DFT results

We ran r²SCAN on tetragonal yttrium zirconium arsenide (Y₄ZrAs₅) (space group I4/m) and found that its formation energy is -1.70 eV per atom.
We ran r²SCAN on orthorhombic intermetallic Sc₆Ni₅Al (space group Cmmm) and found that its formation energy is -0.45 eV per atom.
When tetragonal scandium neptunium molybdenum oxide (ScNpMoO₆) (space group P4₂nm) is calculated with r²SCAN, the formation energy is -3.04 eV per atom.
When monoclinic PtK₂H₂F₈ (space group P2₁/c) is calculated with r²SCAN, the formation energy is -2.16 eV per atom.
We ran r²SCAN on Cr2B (space group Pnma) and found that its formation energy is -0.15 eV per atom.
We ran r²SCAN on monoclinic strontium silver germanide (SrAg₃Ge₂) (space group C2/m) and found that its formation energy is -0.23 eV per atom.
When tetragonal intermetallic NiAl₁₄ (space group P4₂/mnm) is calculated with r²SCAN, the formation energy is 0.00 eV per atom.
We ran r²SCAN on orthorhombic SbAs₃ (space group Pmmn) and found that its formation energy is 0.04 eV per atom.
We ran r2SCAN+rVV10 on triclinic C₁₈H₁₆B₂F₈N₄ (space group P1̄) and found that its formation energy is -0.67 eV per atom.
We ran r²SCAN on KTP-type KSnO₅As and found that its formation energy is -1.78 eV per atom.
When AgMo3O4(PO4)3 (space group P-1) is calculated with r2SCAN+U, the formation energy is -2.10 eV per atom.
When hexagonal palladium gold antimonide (Pd₆AuSb) (space group P6̄m2) is calculated with r²SCAN, the formation energy is -0.25 eV per atom.
When monoclinic strontium lead sulfide (SrPb₅S₆) (space group C2/m) is calculated with r2SCAN+rVV10, the formation energy is -0.97 eV per atom.
We ran r2SCAN+rVV10 on monoclinic lithium cerium protactinium telluride (Li₂CePaTe₄) (space group P2/m) and found that its formation energy is -1.25 eV per atom.
When monoclinic RhSbBr₆ (space group C2) is calculated with r2SCAN+rVV10, the formation energy is -0.57 eV per atom.
When rhombohedral Cs₂BaSe₂O₆ (space group R3̄m) is calculated with r²SCAN, the formation energy is -1.77 eV per atom.
When triclinic NiFe₂Ti₃P₆O₂₄ (space group P1) is calculated with r2SCAN+U, the formation energy is -2.56 eV per atom.
When Ca3Ni8Pd (space group R-3m) is calculated with r²SCAN, the formation energy is -0.19 eV per atom.
When orthorhombic intermetallic NiPd₅Cu₂ (space group Pbam) is calculated with r²SCAN, the formation energy is -0.06 eV per atom.
When orthorhombic DyNiSO₇H₃ (space group Pnma) is calculated with r2SCAN+U, the formation energy is -1.94 eV per atom.
When CsGe2SbCl8 (space group P-1) is calculated with r2SCAN+rVV10, the formation energy is -1.21 eV per atom.
We ran r²SCAN on orthorhombic LaSi₂P₆ (space group Cmc2₁) and found that its formation energy is -0.57 eV per atom.
We ran r²SCAN on orthorhombic intermetallic La₅Al₂ (space group Ibam) and found that its formation energy is -0.25 eV per atom.
We ran r2SCAN+U on triclinic CrV₃Sb₂P₆O₂₄ (space group P1) and found that its formation energy is -2.35 eV per atom.
When tetragonal intermetallic Mg₅PdPt₄ (space group P4/mmm) is calculated with r²SCAN, the formation energy is -0.88 eV per atom.
When K2LiSnF6 (space group R-3m) is calculated with r²SCAN, the formation energy is -2.87 eV per atom.
When orthorhombic lanthanum beryllium arsenide (LaBe₃As₃) (space group Pnma) is calculated with r²SCAN, the formation energy is -0.68 eV per atom.
We ran r²SCAN on monoclinic intermetallic Sr₈InSn₂ (space group C2/m) and found that its formation energy is -0.48 eV per atom.
We ran r2SCAN+rVV10 on K2SnAs2Se6 (space group P-3) and found that its formation energy is -0.66 eV per atom.
When triclinic C₁₅H₁₁CuN₁₁ (space group P1̄) is calculated with r2SCAN+rVV10, the formation energy is 0.13 eV per atom.
When rhombohedral NbCu₃Te₃S (space group R3m) is calculated with r2SCAN+rVV10, the formation energy is -0.42 eV per atom.
We ran r²SCAN on tetragonal intermetallic LaCu₉Al₂ (space group I4₁/amd) and found that its formation energy is -0.20 eV per atom.